First-principles data

We ran HSE06 + SOC on the gallium impurity occupying germanium site 3 in plane 4, surrounded by 2 Ge and 2 Si, at an amorphous Ti0.50(Si,Ge)0.50 contact on Si0.5Ge0.5 (sample 10) and found that its E_seg (bulk → site) is -0.46 eV and its change in n-type Schottky barrier height is 0.575 eV.